DFT results

Within MACE-MPA-0 (machine-learned potential), rhombohedral ordered Ge0.8Sn0.2Se [R-3m] is found to have an elastic constant C44 of 48.30 GPa, a Poisson's ratio (Hill average) of 0.288, a longitudinal speed of sound in a polycrystal of 4.152 km/s, a transverse speed of sound in a polycrystal of 2.264 km/s and an elastic Debye temperature of 262.1 K.